Simulation summary

HSE06 ΔSCF on r2SCAN+rVV10 geometries predicts that an Al atom (in CH4Al; bonded to H and C, and to 2 O of the surface) of reacted AlMe (turned into CH4Al (with H from the slab, on O)) on hydroxylated alpha-phase Al2O3 (0001) with 15.3 × 10¹⁴ bridging OH groups per cm² (at a coverage of 0.73/nm²) (remark: its lab check passed, but had no case like this; other products may be lower) has an Al 2p3/2 relative binding energy (substrate line set to zero) of -0.02 eV.